Simulation summary

[r²SCAN-L] Ta2Nb3C2N3 (P3m1), neutral vacancy on the niobium sublattice (V(Nb)) (site 2 of 3), 40-atom cell, from the pure elements (remark: doubtful: it includes the strain energy of another functional's geometry): E_f = 3.77 eV
[r²SCAN+rVV10] MgAl2Se4 (I-4), neutral vacancy on the magnesium sublattice (V(Mg)), 35-atom cell, from the pure elements (remark: doubtful: it includes the strain energy of another functional's geometry): E_f = 5.23 eV
[r²SCAN] Zr5CN4 (Immm), neutral vacancy on the zirconium sublattice (V(Zr)) (site 3 of 3), 30-atom cell, from the pure elements: E_f = 4.21 eV
[SevenNet-l3i5 (machine-learned potential)] MgMn2Cl6 (C2/m), neutral copper interstitial defect (Cu(i)), 36-atom cell, from the pure elements (remark: not the ground state; doubtful: it includes the strain energy of another functional's geometry): E_f = 0.98 eV
[SevenNet-0 (machine-learned potential)] In3PAs2 (P63mc), neutral As vacancy (site 1 of 2), 36-atom cell, from the pure elements: E_f = 1.56 eV
[r²SCAN+D3(BJ)-ATM] MgAl4O7 (C2/c), neutral vacancy on the aluminum sublattice (V(Al)) (site 1 of 2), 48-atom cell, from the pure elements (remark: doubtful: it includes the strain energy of another functional's geometry): E_f = 13.12 eV
[MACE-MPA-0 (machine-learned potential)] Sc4InBiO (P21/m), neutral vacancy on the scandium sublattice (V(Sc)) (site 2 of 3), 28-atom cell, from the pure elements: E_f = 1.17 eV
[HSE06] La3Al2I2 (P-1), neutral vacancy on the aluminum sublattice (V(Al)) (9-fold site), 28-atom cell, from the pure elements (remark: doubtful: it includes the strain energy of another functional's geometry): E_f = 2.82 eV
[r²SCAN+D4] ordered Cd0.25Hg0.75Te (P-4m2), neutral vacancy on the tellurium sublattice (V(Te)) (next to 4 Hg), 32-atom cell, from the pure elements: E_f = 1.87 eV
[MS0] Mg2Y3 (P4/mmm), neutral Y interstitial, 40-atom cell, Y-rich (remark: doubtful: it includes the strain energy of another functional's geometry): E_f = 2.73 eV
[r²SCAN] Ta2Nb2TiC5 (R3m), neutral antisite tantalum on the niobium sublattice (Ta(Nb)) (site 1 of 2), 40-atom cell, from the pure elements: E_f = -0.11 eV
[HSE06] La5Ru3Ga2 (I213), neutral antisite ruthenium on the lanthanum sublattice (Ru(La)) (4-fold site), 40-atom cell, from the pure elements (remark: doubtful: it includes the strain energy of another functional's geometry): E_f = 2.39 eV
[r²SCAN] Hf2Ta2SSe7 (P3m1), neutral tantalum interstitial (Ta(i)), 36-atom cell, from the pure elements (remark: doubtful: it includes the strain energy of another functional's geometry): E_f = 1.20 eV
[r²SCAN+rVV10] SnGeSSe3 (P3m1), neutral antisite germanium on the tin sublattice (Ge(Sn)) (next to 3 S and 3 Se), 36-atom cell, from the pure elements (remark: doubtful: it includes the strain energy of another functional's geometry): E_f = 0.85 eV
[PBEsol] ordered HfS0.5Se1.5 (P3m1), neutral vacancy on the selenium sublattice (V(Se)) (site 2 of 3), 24-atom cell, from the pure elements (remark: doubtful: it includes the strain energy of another functional's geometry): E_f = 3.62 eV
[HSE06] Sr2Pd4GeBi3 (P-4m2), neutral Pd-on-Bi antisite (5-fold site), 30-atom cell, from the pure elements (remark: doubtful: it includes the strain energy of another functional's geometry): E_f = 1.64 eV
[LDA] TaRhNi4 (F-43m), neutral vacancy on the rhodium sublattice (V(Rh)), 24-atom cell, from the pure elements: E_f = 2.71 eV
[vdW-DF2] In2Ga5AlP8 (P3m1), neutral Li interstitial, 48-atom cell, from the pure elements (remark: doubtful: it includes the strain energy of another functional's geometry): E_f = 0.85 eV
[TPSS] PdSnS (P213), neutral Sn vacancy, 24-atom cell, from the pure elements: E_f = 3.05 eV
[r²SCAN+rVV10] Sr2MgS3 (P-3m1), neutral vacancy on the sulfur sublattice (V(S)) (next to 3 Mg and 3 Sr), 24-atom cell, from the pure elements: E_f = 5.24 eV
[HSE06] Y4AlSe2 (P21/m), neutral vacancy on the aluminum sublattice (V(Al)), 28-atom cell, from the pure elements (remark: doubtful: it includes the strain energy of another functional's geometry): E_f = 1.82 eV
[MACE-MPA-0 (machine-learned potential)] ordered Ge1.5Si1.5N4 (Cc), neutral vacancy on the germanium sublattice (V(Ge)) (site 1 of 3), 28-atom cell, from the pure elements: E_f = 6.42 eV
[r²SCAN+D3(BJ)-ATM+SOC] Sr2Pd3AgBi4 (P-4m2), neutral vacancy on the palladium sublattice (V(Pd)) (5-fold site), 30-atom cell, from the pure elements (remark: doubtful: it includes the strain energy of another functional's geometry): E_f = 0.51 eV
[TM] Hf2PtS3Se3, neutral vacancy on the sulfur sublattice (V(S)) (site 2 of 3) in a sheet, 27-atom cell, from the pure elements (remark: doubtful: it includes the strain energy of another functional's geometry): E_f = 2.09 eV
[r²SCAN] W2TiVO8 (Imm2), neutral W vacancy (site 1 of 2), 36-atom cell, from the pure elements (remark: doubtful: the cells may be in different spin or electronic states, so their differences needn't come from the stated change): E_f = 0.01 eV
[PBEsol] Ca3SbBr3 (Pm-3m), neutral Sb vacancy, 28-atom cell, from the pure elements: E_f = 3.73 eV
[PET-OMat-S (machine-learned potential)] In3Ga2P2Sb3 (Cm), neutral antisite gallium on the phosphorus sublattice (Ga(P)) (next to 4 In), 30-atom cell, from the pure elements: E_f = 1.52 eV
[MACE-MPA-0 (machine-learned potential)] ordered Sn0.0625Si0.4375Ge0.5 (P3m1), neutral vacancy on the germanium sublattice (V(Ge)) (site 2 of 4), 32-atom cell, from the pure elements: E_f = 2.73 eV
[r²SCAN+D3(BJ)-ATM+SOC] ordered Ta0.375Nb0.625P (P1), neutral antisite niobium on the tantalum sublattice (Nb(Ta)) (site 2 of 2), 32-atom cell, from the pure elements (remark: doubtful: it includes the strain energy of another functional's geometry): E_f = -0.18 eV
[PET-MAD-S 1.6 (machine-learned potential)] ordered In0.625Al0.375As (Cm), neutral vacancy on the arsenic sublattice (V(As)) (site 5 of 8), 32-atom cell, from the pure elements: E_f = 3.07 eV
[HSE06] Ba4Ga3Ge (Pmm2), neutral vacancy on the gallium sublattice (V(Ga)) (site 2 of 3), 32-atom cell, from the pure elements (remark: doubtful: it includes the strain energy of another functional's geometry): E_f = 1.16 eV
[HSE06] BaAg2F8 (I422), neutral vacancy on the silver sublattice (V(Ag)), 33-atom cell, from the pure elements (remark: doubtful): E_f = 7.20 eV